DFT results

Crystal, Space group, System, Functional, Remark, Result
ring opening of adsorbed cyclo[CCCHCHCH] to adsorbed CCHCHCHC on the mixed Al/Co-terminated CoAl(110) surface, -, -, rev-vdW-DF2, this method missed its lab check, "ETS − EIS, with the adsorbed reactant as initial state 0.49 eV"
an isolated pair of neutral H and K atoms, -, "lowest electronic state found, spin-unrestricted", scalar-relativistic LDA, unlike r2SCAN's, Nα − Nβ at R = 0.2 Å 0.00; Nα − Nβ at R = 0.25 Å 0.00
amorphous 1:1:4 indium-gallium-zinc oxide, -, "Ga atom (neighbours O at 1.87, 1.92, 1.94, 1.95 and 2.02 Å; nearest metal Zn at 2.99 Å; 2.47 Å from the defect) at interstitial H (charge +1; as a hydroxyl; nearest metals Ga at 2.5 Å, Zn at 2.5 Å, Zn at 2.6 Å, Zn at 2.7 Å and In at 2.8 Å)", r2SCAN, "not checked against measurements; a learned potential made the glass; without the cell's charged background, about 0.2 eV higher per unit of positive charge; with the core hole its sign may differ", "initial-state Ga 1s core-level shift (CLS) from the mean Ga binding energy in the defect-free film 0.19 eV; Ga 1s binding energy shift without final-state effects, relative to the same atom in the absence of the defect 0.23 eV"
"freestanding HfO2 membrane with (112) faces and 8 cation layers, derived from the tetragonal P42/nmc polymorph", -, "indices for (a, b, c) = (3.6, 3.6, 5.2) Å, 3 HCl(ads) per 36 Å² on each side", r²SCAN+rVV10, not checked against measurements; it may have no barrier to the lower form; only metastable, "distance between cation planes 1 and 2, counting inward from the surface (average of top and bottom faces) 1.776 Å; distance between cation planes 2 and 3, counting inward from the surface (average of top and bottom faces) 1.776 Å; distance between cation planes 3 and 4, counting inward from the surface (average of top and bottom faces) 1.841 Å; distance between cation planes 4 and 5, counting inward from the surface (average of top and bottom faces) 1.758 Å"
amorphous indium zinc oxide with an atomic In:Zn ratio of 5:1, -, "O atom (bonded to 4 In; 2.39 Å from the defect) at an O vacancy holding one H (charge +1; as H on metal; the missing O was bonded to 4 In; nearest metals In at 2.2 Å, In at 2.3 Å, In at 2.5 Å, In at 2.7 Å and Zn at 2.9 Å)", LAK on r²SCAN geometries, such values missed their lab check; a learned potential made the glass, ¹⁷O QCC (C_Q) 2.34 MHz
antipolar o-Hf0.5Zr0.5O2 (Pbca) with Ce substituted at 6.25% of the cation sites, -, "+2% biaxial strain relative to the polar phase's (111) plane, lowest-energy orientation for this phase, one Hf15Zr15Ce2O64 SQS cell", HSE06 on r²SCAN+rVV10 geometries, not checked against measurements, "energy of the highest filled state with respect to the polar Pca2_1 film's, with the anions as the alignment reference -0.06 eV; CBO with respect to the polar Pca21 film, aligned at the anions -0.06 eV"
Gd-substituted wurtzite Al0.83Sc0.17N (16.7% cation-site substitution), -, "no applied stress, one SQS realization with cell contents Al32Sc8Gd8N48", PBEsol, not checked against measurements, lattice parameter a 3.315 Å; c-axis lattice parameter 5.097 Å
S substituting Si at the coincidence heterointerface of B20-structure CoSi(001) with O-terminated α-quartz SiO2(0001), -, "lowest-energy site, one solute atom per 1.54 nm², 8:7 surface unit cell match, twist angle 0°, SiO2 strain 2.9% and 1.8%", r2SCAN, "an idealized interface, with no sites tried inside the SiO2; the partner has distorted; the host has moments that may be an artifact; the interface was relaxed in a higher electronic state", shortest S-Co distance from the solute 2.15 Å; shortest S-Si distance from the solute 2.56 Å; shortest S-O distance from the solute 2.82 Å; net Bader charge of the S solute -0.61 e; Hirshfeld magnetic moment of the sulfur solute 0.00 μB; site volume of the S solute from Voronoi tessellation 15.8 Å^3
VAl3, I4/mmm, "(101) surface, outer planes as cut: Al/Al/V/Al at depths of 0.0/0.9/1.7/2.6 Å, axes: 3.8 × 3.8 × 8.3 Å", optB88-vdW//rev-vdW-DF2, not checked against measurements, WF 3.97 eV
non-crystalline SiO2 with 4.1 surface OH groups per square nanometer, -, "reaction O-H* + Mo(NtBu)2(NMe2)2 → O-Mo(NtBu)2(NMe2)* + HNMe2 (Mo(NtBu)2(NMe2)2 = bis(tert-butylimido)bis(dimethylamido)molybdenum) at a full inhibitor layer of (dimethylamino)trimethylsilane (bound by SiMe3(NMe2) + H* → SiC3H9* + C2H7N; 2.8 per nm²), supercell area 1.45 nm², p_gas = 10 Pa", transition-state theory on r²SCAN+rVV10, not checked against measurements; one patch of a glass that a learned potential made; the slab has a lower form; with estimated vibrations, "log10 of the net turnover frequency in s⁻¹ at 150 °C, neglecting competing reactions -26.4; log10 of the net turnover frequency in s⁻¹ at 250 °C, neglecting competing reactions -22.9; log10 of the net turnover frequency in s⁻¹ at 350 °C, neglecting competing reactions -20.5"
F2 on beta-Si3N4 (0001) having 6.0 OH/nm² plus 6.0 NH/nm², -, "coverage 0.67 per nm², reacted: split into HF (with H from the surface, unbound) and F (on N), 1 F-F bond opened", ωB97M-V//r²SCAN+rVV10, "not checked against measurements; the surface is metastable, as it has a lower form; other products may be lower", adsorption energy of the reacted state relative to the gas-phase molecule (negative if exothermic) -2.48 eV
a-MoO3 with 4.1 OH/nm² (Mo native oxide model), -, "reaction O-H* + Hf(NMe2)4 → O-Hf(NMe2)3* + HNMe2 (Hf(NMe2)4 = tetrakis(dimethylamido)hafnium) at a full inhibitor layer of ethanol (bound by EtOH + OH* → C2H5O* + H2O; 3.4 per nm²), less one molecule per cell,, supercell area 1.46 nm², p_gas = 10 Pa", transition-state theory on r²SCAN+rVV10, "not checked against measurements; may be too low, as electrons probably enter the slab's coarsely sampled conduction band; one patch of a glass that a learned potential made; with estimated vibrations", Arrhenius activation energy for product desorption into the gas phase at 250 °C 1.06 eV; log10 of the product desorption prefactor in s⁻¹ (250 °C) 18.8; base-10 logarithm of the product desorption rate constant in s⁻¹ at 250 °C 8.6